CFe₆Ga₂ in P4/mmm by r²SCAN -> formation energy -0.01 eV/atom
InO₈Se₂Tl in C2/m by r²SCAN -> energy above hull 0.0 meV/atom, cohesive energy 3.70 eV/atom, density 5.06 g/cm³, formation energy with spin-orbit coupling -0.997 eV/atom
BaGaLaSe₄ in P2₁/m by r²SCAN+rVV10 -> density 5.46 g/cm³
Ti3MnCo2 in P4/mmm by r²SCAN -> elastic constant (C11) 327 GPa, elastic constant (C12) 92.6 GPa, elastic constant (C13) 101 GPa, elastic constant (C33) 283 GPa, elastic constant (C44) 72.0 GPa, elastic constant (C66) 79.3 GPa
AlCu₂Pt₈ in C2/m by r²SCAN -> states at the Fermi level 0.67 per eV per atom
GaPt₂Zn₂ in P3̄m1 by r²SCAN -> absorption of a small sphere in water (400 to 700 nm) 25 μm²/μm³, absorption of a small sphere in water (700 to 1350 nm) 3.4 μm²/μm³
InNi₃Sn₂ in P6/mmm by r²SCAN -> states at Fermi level with spin-orbit coupling 0.33 per eV per atom
AuCa₂Ga₃ in Fmmm by r²SCAN -> interband ε2 (3 eV) 7.3, interband ε2 (5 eV) 5.9